DFT results

PBEsol predicts that the band of the Si-O stretch of OH bonded to Hf and Si (one mode per cell) at the reacting site after the step Ge-O-H* + HfCl4 → Ge-O-HfCl3* + HCl (earlier: GeCl4 binds at O-H and loses Cl as HCl, then H2O replaces the grafted group's Cl with OH, releasing HCl (three times)) on α-cristobalite SiO₂(101) surface with 4.9 single silanol groups per nm² (A_cell = 1.6 nm²) (remark: such values missed their lab check in r2SCAN+rVV10; the product may have lower forms; less sure, as it couples to atoms that were held) has a harmonic frequency ω of 781 1/cm.